Simulation summary

tetragonal FeSbO4 [P-42_1m] was studied in r2SCAN, where its density equals 6.06 g/cm³, its energy above competing phases equals -78 meV/atom and its cohesive energy equals 4.70 eV/atom. In experiments on FeSbO4 (rutile, P42/mnm), the density is 6 g/cm³ (powder).

rhombohedral Li2GeTeO6 [R3] was studied in PBE, where its density equals 5.26 g/cm³ and its cohesive energy equals 4.30 eV/atom.